Ba4BiO6 (R-3c) (+2.4% biaxial strain in the (10-10) plane) was studied in r²SCAN+D3(BJ)-ATM, where its density of states within about 0.4 eV of the Fermi level equals 0.235 states/eV per atom.
Within hybrid DFT (HSE06), SnZnCu2S3Se (Cc) (biaxially strained by +3% in the (001) plane) is found to have a density of states within about 0.4 eV of the Fermi level of 0.133 states/eV per atom.
Au3CuNi2Pt6Rh4 (P1) was studied in DFT (r2SCAN), where its density of states within about 0.4 eV of the Fermi level equals 0.923 states/eV per atom, its spin polarisation near the Fermi level equals -17.24 % and its largest spin moment on one atom equals 1.014 μB.
Ni3CuHf4Ge8 (I-42m) was studied in DFT (PBEsol), where its density of states within about 0.4 eV of the Fermi level equals 0.569 states/eV per atom.